Calculated properties

rev-vdW-DF2 predicts that Mg in place of one Rh atom 4.0 Å below the Rh(110) surface (remark: this method missed its lab check on pure metals) has a Mg_Rh defect formation energy with chemical potentials from solid Mg and solid Rh of -0.85 eV and an impurity segregation energy, E(this site) − E(same site type 5.2 Å deep) of -0.06 eV. BEEF-vdW on rescaled rev-vdW-DF2 geometries predicts that Cu in place of one Mo atom 1.7 Å below the Si-terminated hexagonal MoSi2(10-11) surface (remark: the same calculation in rev-vdW-DF2 missed its lab check on pure metals) has a Cu_Mo defect formation energy with chemical potentials from solid Cu and solid Mo of 2.02 eV and an impurity segregation energy, E(this site) − E(same site type 4.6 Å deep) of -0.82 eV.